Crystal & Space group & Method & Remark & Result & experimental value \\
\hline
Li2BaSiTe4 & No. 121 & r2SCAN & - & κ_ph,a (300 K, r2SCAN BTE) 2.10 W m⁻¹ K⁻¹; κ_L along b at 300 K (r2SCAN, phonon BTE) 2.10 W m⁻¹ K⁻¹; lattice thermal conductivity along the c axis at 300 K (BTE, r2SCAN) 1.60 W m⁻¹ K⁻¹; phonon mean free path at 50% cumulative lattice thermal conductivity at 300 K (BTE, r2SCAN) 20.7 nm; isotopically pure average lattice thermal conductivity at 300 K (r2SCAN, BTE) 1.97 W m⁻¹ K⁻¹; r2SCAN BTE 4ph share of heat-carrying phonon scattering at T = 300 K 11.6 % & - \\
Bi2Al4O9 & Pbam & r2SCAN & - & κ_ph,a (300 K, r2SCAN BTE) 7.72 W m⁻¹ K⁻¹; κ_L along b at 300 K (r2SCAN, phonon BTE) 9.13 W m⁻¹ K⁻¹; lattice thermal conductivity along the c axis at 300 K (BTE, r2SCAN) 9.46 W m⁻¹ K⁻¹; phonon mean free path at 50% cumulative lattice thermal conductivity at 300 K (BTE, r2SCAN) 105.0 nm; isotopically pure average lattice thermal conductivity at 300 K (r2SCAN, BTE) 8.81 W m⁻¹ K⁻¹; r2SCAN BTE 4ph share of heat-carrying phonon scattering at T = 300 K 5.1 % & - \\
RbKTe & P4/nmm & r²SCAN+rVV10 & - & κ_ph,a (300 K, r2SCAN BTE) 0.92 W m⁻¹ K⁻¹; κ_L along b at 300 K (r2SCAN, phonon BTE) 0.92 W m⁻¹ K⁻¹; lattice thermal conductivity along the c axis at 300 K (BTE, r2SCAN) 0.73 W m⁻¹ K⁻¹; phonon mean free path at 50% cumulative lattice thermal conductivity at 300 K (BTE, r2SCAN) 7.2 nm; isotopically pure average lattice thermal conductivity at 300 K (r2SCAN, BTE) 0.86 W m⁻¹ K⁻¹; r2SCAN BTE 4ph share of heat-carrying phonon scattering at T = 300 K 24.0 % & - \\
GeO & No. 19 & r2SCAN & - & κ_ph,a (300 K, r2SCAN BTE) 2.73 W m⁻¹ K⁻¹; κ_L along b at 300 K (r2SCAN, phonon BTE) 2.59 W m⁻¹ K⁻¹; lattice thermal conductivity along the c axis at 300 K (BTE, r2SCAN) 2.60 W m⁻¹ K⁻¹; phonon mean free path at 50% cumulative lattice thermal conductivity at 300 K (BTE, r2SCAN) 18.3 nm; isotopically pure average lattice thermal conductivity at 300 K (r2SCAN, BTE) 2.68 W m⁻¹ K⁻¹; r2SCAN BTE 4ph share of heat-carrying phonon scattering at T = 300 K 5.9 % & - \\
zircon-type ZrSiO4 & - & r2SCAN & - & κ_ph,a (300 K, r2SCAN BTE) 20.20 W m⁻¹ K⁻¹; κ_L along b at 300 K (r2SCAN, phonon BTE) 20.20 W m⁻¹ K⁻¹; lattice thermal conductivity along the c axis at 300 K (BTE, r2SCAN) 24.16 W m⁻¹ K⁻¹; phonon mean free path at 50% cumulative lattice thermal conductivity at 300 K (BTE, r2SCAN) 54.7 nm; isotopically pure average lattice thermal conductivity at 300 K (r2SCAN, BTE) 21.94 W m⁻¹ K⁻¹; r2SCAN BTE 4ph share of heat-carrying phonon scattering at T = 300 K 3.7 % & thermal conductivity = 0.0401 W/(cm K) (zircon, single crystal, in the basal plane, 318.7 K, natural crystal with some impurity), thermal conductivity = 4.05 W/(m K) (zircon, single crystal, along c, 311 K, natural mineral, high vacuum apparatus) \\
K2MnSe2 & Ibam & r2SCAN & without scattering by spins & κ_ph,a (300 K, r2SCAN BTE) 1.09 W m⁻¹ K⁻¹; κ_L along b at 300 K (r2SCAN, phonon BTE) 0.76 W m⁻¹ K⁻¹; lattice thermal conductivity along the c axis at 300 K (BTE, r2SCAN) 1.74 W m⁻¹ K⁻¹; isotopically pure average lattice thermal conductivity at 300 K (r2SCAN, BTE) 1.20 W m⁻¹ K⁻¹; lattice thermal conductivity along the most conductive direction at 300 K (BTE, r2SCAN) 1.74 W m⁻¹ K⁻¹ & - \\
K3AsSe3 & No. 198 & r²SCAN+rVV10 & - & κ_ph,a (300 K, r2SCAN BTE) 0.35 W m⁻¹ K⁻¹; κ_L along b at 300 K (r2SCAN, phonon BTE) 0.35 W m⁻¹ K⁻¹; lattice thermal conductivity along the c axis at 300 K (BTE, r2SCAN) 0.35 W m⁻¹ K⁻¹; phonon mean free path at 50% cumulative lattice thermal conductivity at 300 K (BTE, r2SCAN) 10.7 nm; isotopically pure average lattice thermal conductivity at 300 K (r2SCAN, BTE) 0.35 W m⁻¹ K⁻¹; r2SCAN BTE 4ph share of heat-carrying phonon scattering at T = 300 K 11.6 % & - \\
double perovskite La2ZnTiO6 & - & r2SCAN & - & κ_ph,a (300 K, r2SCAN BTE) 3.53 W m⁻¹ K⁻¹; κ_L along b at 300 K (r2SCAN, phonon BTE) 2.66 W m⁻¹ K⁻¹; lattice thermal conductivity along the c axis at 300 K (BTE, r2SCAN) 3.48 W m⁻¹ K⁻¹; phonon mean free path at 50% cumulative lattice thermal conductivity at 300 K (BTE, r2SCAN) 30.8 nm; isotopically pure average lattice thermal conductivity at 300 K (r2SCAN, BTE) 3.16 W m⁻¹ K⁻¹; r2SCAN BTE 4ph share of heat-carrying phonon scattering at T = 300 K 6.3 % & - \\